Calculated properties

Q: What does scalar-relativistic r2SCAN give for a single gas-phase pair of neutral Si and Ir atoms (lowest electronic state found, spin-unrestricted)?
A: The net number of unpaired spins (0.25 Å apart) is 1, the net number of unpaired spins (0.3 Å apart) is 3, the net number of unpaired spins (0.35 Å apart) is 3, the net number of unpaired spins (0.4 Å apart) is 1, the net number of unpaired spins (0.45 Å apart) is 1 and the net number of unpaired spins (0.5 Å apart) is 1.

Task: estimate the ωB97X-D3(BJ) result for gaseous HfCl(NMe2)2 (name: chlorobis(dimethylamido)hafnium).
Answer: zero-point energy 4.481 eV